compound, symmetry, method, remark, maximum zone-center phonon frequency (no LO-TO splitting) [cm⁻¹]
Fe3Ir6GeSi2, P-3m1, MACE-MPA-0 (machine-learned potential), without LO-TO splitting, 318